First-principles data

Q: What does DFT (PBEsol) give for elemental silicon [No. 227] (under a constant hydrostatic tension of 2 GPa, in shear on (111) along [11-2], other stresses relaxed, stress and strain counted from the hydrostatic state)?
A: The true stress in shear at 1.4% strain is 0.73 GPa, the true stress in shear at 3.5% strain is 1.78 GPa, the true stress in shear at 7% strain is 3.33 GPa, the true stress in shear at 10.5% strain is 4.56 GPa, the true stress in shear at 14% strain is 5.45 GPa and the true stress in shear at 17.5% strain is 6.15 GPa.

Q: What does DFT (PBEsol) give for an ordered substitutional alloy with P occupying 1/8 of the N sites in aluminium nitride [No. 186] (wurtzite structure, neutral Al8N7P cell of symmetry P3m1, in shear on (10-10) along [-12-10], other stresses relaxed)?
A: The true stress in shear at 17.5% strain is 11.5 GPa and the true stress in shear at 21% strain is 11.2 GPa.